Simulation summary

According to r²SCAN+U, MnInF5 (Pbam) has an energy of formation of -2.78 eV per atom.
According to DFT (r2SCAN), orthorhombic Ca₃CuNi₂N₃ (Cccm) has an energy of formation of -0.72 eV per atom.
At the r²SCAN+rVV10 level, BiPtTiO6 (P-3) shows a density of 8.33 g/cm³, an energy above competing phases of 78 meV/atom and a cohesive energy of 5.13 eV/atom.
At the r²SCANh level, CaY2O4 (Fd-3m) shows a volume of 15.7 Å³ per atom.